Simulation summary

Br1 I4 In1 K4 (space group Cm, No. 8); DFT-HSE06 (remark: doubtful: it includes the strain energy of another functional's geometry); energy of mixing from K4InBr5 and K4InI5 in the I4/m structure: 4.616 meV/atom
Br2 I3 In1 K4 (space group C2/m, No. 12); SCAN (remark: doubtful: it includes the strain energy of another functional's geometry); energy of mixing from K4InBr5 and K4InI5 in the I4/m structure: 8.569 meV/atom